DFT results

HSE06 (partly with r2SCAN force constants) + Boltzmann transport (3- and 4-phonon and isotope scattering) run on α-gallium sesquioxide, at 300 K within the relaxation time approximation finished: frequency at which the cumulative κ_L reaches 10% of its total = 1.0 THz, frequency at which the cumulative κ_L reaches 50% of its total = 2.6 THz, frequency at which the cumulative κ_L reaches 90% of its total = 7.2 THz
HSE run on lanthanum-doped HfO2/SiO2 on (001) silicon, Si atom (bonded to 4 O at 1.59 to 1.62 Å; 1.7 Å into the amorphous SiO2 from the Si/SiO2 interface at the channel's upper face) in a stack (remark: one small model of the interface) finished: IAO partial charge on Si in the ground state = 1.83 e
transition-state theory on optB88-vdW//r2SCAN+rVV10 run on a-HfO2 (6.7 OH/nm²), MoCl5 adsorbed on a full inhibitor layer of aniline (bound by aniline + OH* → C6H6N* + H2O; 4.2 per nm²), 1.19 nm² periodic slab model (remark: not checked against measurements; one patch of a glass that a learned potential made; the adsorbed precursor is ionized, so this holds only at about one per cell; with estimated vibrations) finished: Arrhenius desorption activation energy of the intact molecule at 400 °C = 0.85 eV, log10 k_des (k_des in s⁻¹) for desorption of the intact molecule at 250 °C = 8.3, log10 k_des (k_des in s⁻¹) for desorption of the intact molecule at 400 °C = 10.2, log10 k_des (k_des in s⁻¹) for desorption of the intact molecule at 550 °C = 11.3
DD-RSH-CAM run on wurtzite GaN (P63mc), interstitial Ta (remark: a lower state may be missing; a further charge may be stable; this method missed its lab check) finished: highest stable charge q = 5 e, lowest stable charge state q = 0.00 e